Computed values

Within AM05, orthorhombic GaIn2BP3Sb in Amm2, No. 38 is found to have a mean atomic volume of 22.0 A^3/atom.